{"formula": "SrBaHfVO6", "sg": "F-43m", "case": "spin-unpolarized", "xc": "LDA", "calculated band-gap energy [eV]": 0.00}
{"formula": "ZrPtS4", "sg": "P-1", "xc": "HSE06+D3", "calculated band-gap energy [eV]": 2.05}
{"formula": "Ga2Sc3N5", "sg": "C2/m", "xc": "r2SCAN0", "calculated band-gap energy [eV]": 3.27}
{"formula": "C2N2Te3", "sg": "Pnma", "xc": "evGW@r2SCAN", "calculated band-gap energy [eV]": 3.56}